DFT results

| compound | symmetry | system | method | result |
|---|---|---|---|---|
| Ca2SOCl2 | C2 | - | HSE06+D3 | electron effective mass 0.72 mₑ |
| Ba2RuPbS6 | P4/mmm | P = 3 GPa | PBEsol+DMFT | maximum long-time d-shell magnetic moment in the paramagnetic phase 1.709 μB; maximum short-time (τ = 0) d-shell moment 2.163 μB |
| MnIrCoSn | F-43m | - | HSE06 | lowest optical phonon frequency at Γ (imaginary shown as negative) 156.1 cm^-1 |
| Ni5Ag3 | Fmmm | uniaxial strain ∥ [100]: -2.4% | EAM (force field) | E_strained − E_unstrained 2.272 meV/atom; uniaxial stress (tension positive) -2.349 GPa |